Computed values

## uncovered (0001) face of cobalt, surface Co atom (bonded to H and 9 Co; level with the adsorbate-free surface's top heavy atom; one of 3 alike) beside reacted EtSH (split into C2H5S (on Co) and H (on Co)), coverage = 1.19/nm2
r2SCAN ΔSCF on r2SCAN+rVV10 geometries results
remark: its lab check passed, but had no case like this; its calibration, in a metal, may not carry over; other products may be lower; about the mean of a spin-split line
BE(Co 2p3/2) relative to the Fermi edge with single-line experimental calibration: 778.32 eV

## clean Si-Co-Si trilayer-terminated CoSi2(111), surface Co atom (bonded to 7 Si, and to Al of the adsorbate; 0.6 Å below the adsorbate-free surface's top heavy atom) beside intact adsorbed AlMe2(OiPr), coverage = 0.91/nm2
RPBE ΔSCF on r2SCAN+rVV10 geometries results
remark: its lab check passed, but had no case like this; its calibration, in a metal, may not carry over; at best metastable, as a reacted form is lower
BE(Co 2p3/2) relative to the Fermi edge with single-line experimental calibration: 778.57 eV